First-principles data

Calculations on Si-O scission of Si(CH<sub>2</sub>CH<sub>2</sub>CF<sub>3</sub>)(OH)<sub>2</sub>-OSiH<sub>3</sub> by H2O in pure water, modelling a low-k film or a silane-derived monolayer (in neat water with 3 additional explicit waters, associative route) with PBE0-D3(BJ)/SMD//B3LYP-D4 (remark: this method missed its lab check) yield a free energy of the pre-reaction complex with respect to the isolated reactants at 25 °C of 7.0 kJ/mol, a Gibbs energy of the addition intermediate at 25 °C measured from the isolated reactants of 99.4 kJ/mol and a ΔG of the product complex vs. separated reactants (25 °C) of 22.2 kJ/mol.
With PBE0-D3(BJ)/SMD//B3LYP-D4, we obtain for aqueous H<sub>3</sub>PO<sub>4</sub> plus H<sub>3</sub>O⁺ cleavage of the Si-O bond at Si(OH)<sub>2</sub>-O in the strained SiO<sub>2</sub> ring model Si(OH)<sub>2</sub>O(SiH<sub>2</sub>O) (reactants plus 3 explicit H2O, preformed etchant complex conc. 1 M, associative mechanism) (remark: this method missed its lab check) a free energy of the pre-reaction complex with respect to the isolated reactants at 25 °C of 19.9 kJ/mol, a Gibbs energy of activation Δ‡G for TS1 measured from the isolated reactants (formation of the Si-O bond, 25 °C) of 30.5 kJ/mol, a Gibbs energy of the addition intermediate at 25 °C measured from the isolated reactants of 6.1 kJ/mol, a relative Gibbs energy of TS2 (Si-O cleavage and H transfer, 25 °C, separated reactants = 0) of 4.0 kJ/mol and a ΔG of the product complex vs. separated reactants (25 °C) of -74.3 kJ/mol.
Calculations on the reaction of HF with the hafnium silicate model compound Hf(OSiH<sub>3</sub>)<sub>2</sub>(OH)-OSiH<sub>3</sub> to break the Hf–O bond under aqueous conditions (3 additional explicit water molecules, 1 M etchant, pathway in which the metal first binds the incoming group) with ωB97M-V/SMD//B3LYP-D4 (remark: this method missed its lab check; includes the metal's uptake of water; the metal may hold too few waters; forms with a further bridge, which can be much lower, were left out) yield a free energy of the pre-reaction complex with respect to the isolated reactants at 25 °C of -57.2 kJ/mol, a Gibbs energy of activation Δ‡G for TS1 measured from the isolated reactants (formation of the Hf-F bond, 25 °C) of -14.1 kJ/mol, a free-energy difference at 25 °C (first intermediate, with the bond intact and a non-water entering group attached to the metal, minus separated reactants) of -86.1 kJ/mol, a Gibbs free energy change from the isolated reactants to the second transition state (involving 3 H transfers) at 25 °C of -53.3 kJ/mol, a ΔG(separated reactants → Int2) at 25 °C, with the bond still intact and a new ligand other than water on the metal of -59.2 kJ/mol and a free energy at 25 °C of the third activated complex (cleavage of the Hf-O bond) with the separated reactants taken as zero of -25.8 kJ/mol.
With ωB97M-V/C-PCM//B3LYP-D4, we obtain for the aqueous-phase reaction SiF<sub>3</sub>-Si(SiH<sub>3</sub>)(GeH<sub>3</sub>)<sub>2</sub> + H2O (Si–Si cleavage, SiGe cluster model) (in neat water with 3 additional explicit waters, associative route) (remark: this method missed its lab check) a free energy of the pre-reaction complex with respect to the isolated reactants at 25 °C of 30.5 kJ/mol, a Gibbs free energy of the first transition state (Si-O bond formation and H transfer) relative to the separated reactants at 25 °C of 56.0 kJ/mol, a Gibbs energy of the addition intermediate at 25 °C measured from the isolated reactants of 24.0 kJ/mol, a Gibbs free energy of TS2 (Si–Si cleavage with 2 H transfers) relative to the separated reactants at 25 °C of 86.2 kJ/mol and a ΔG of the product complex vs. separated reactants (25 °C) of -70.5 kJ/mol.
With ωB97M-V/SMD//B3LYP-D4, we obtain for hydrolytic Si–O scission aided by H<sub>3</sub>PO<sub>4</sub>(aq) in the Si(CH<sub>3</sub>)(OH)<sub>2</sub>-OH cluster representing a low-k SiCOH dielectric (3 extra explicit H2O, [etchant] = 1 M, associative pathway) (remark: this method missed its lab check) a free energy of the pre-reaction complex with respect to the isolated reactants at 25 °C of 17.7 kJ/mol, a Gibbs energy of the addition intermediate at 25 °C measured from the isolated reactants of 78.3 kJ/mol, a Gibbs energy change from the separated reactants to transition state 2 (Si–O bond scission accompanied by 2 hydrogen transfers) at 25 °C of 83.2 kJ/mol and a ΔG of the product complex vs. separated reactants (25 °C) of 24.0 kJ/mol.
Calculations on Si-Si oxidation in the SiH(SiH<sub>3</sub>)<sub>2</sub>-SiH<sub>3</sub> silicon cluster model by H<sub>2</sub>O<sub>2</sub>(aq) (reactants plus 2 explicit H2O, etchant conc. 1 M, multistep oxidative route) with ωB97M-V/C-PCM//B3LYP-D4 (remark: this method missed its lab check) yield a free energy of the pre-reaction complex with respect to the isolated reactants at 25 °C of 35.1 kJ/mol, a Gibbs energy of activation Δ‡G for TS1 measured from the isolated reactants (formation of the Si-O bond, 25 °C) of 131.8 kJ/mol, a ΔG (separated reactants → intermediate, bond uncleaved, T = 25 °C) of 118.1 kJ/mol, a ΔG(TS2) vs. separated reactants (Si–O formation, Si–Si and O–O scission, H transfer, 25 °C) of 139.6 kJ/mol and a ΔG of the product complex vs. separated reactants (25 °C) of -451.8 kJ/mol.
Calculations on the cleavage of the Mo–O bond by aqueous OH⁻ in the MoO<sub>2</sub>(OH)-OMoO<sub>2</sub>OH cluster model of MoO<sub>3</sub> (with 6 extra water molecules treated explicitly, 1 mol L⁻¹ etchant, via hydrolysis) with PBE0-D3(BJ)/SMD//B3LYP-D4 (remark: this method missed its lab check; includes the metal's uptake of water; the metal may hold too few waters; forms with a further bridge, which can be much lower, were left out) yield a free energy of the pre-reaction complex with respect to the isolated reactants at 25 °C of -96.3 kJ/mol, a free energy barrier to Mo–O bond breaking measured from the isolated reactants at 25 °C of -74.4 kJ/mol and a ΔG of the product complex vs. separated reactants (25 °C) of -98.0 kJ/mol.
Calculations on the Ge(GeH<sub>3</sub>)<sub>2</sub>(OH)-GeH<sub>3</sub> germanium cluster model with its Ge-Ge bond oxidized by H<sub>2</sub>O<sub>2</sub> and NH<sub>3</sub> in aqueous solution (3 extra waters included explicitly, relative to the preassociated etchant at 1 M, multistep oxidation path) with LC-ωPBE-D3(BJ)/SMD//B3LYP-D4 (remark: this method missed its lab check) yield a free energy of the pre-reaction complex with respect to the isolated reactants at 25 °C of 14.6 kJ/mol, a Gibbs energy of the addition intermediate at 25 °C measured from the isolated reactants of 38.6 kJ/mol, a ΔG(TS2) vs. separated reactants (Ge–O formation, Ge–Ge and O–O scission, H transfer, 25 °C) of 129.0 kJ/mol and a ΔG of the product complex vs. separated reactants (25 °C) of -344.2 kJ/mol.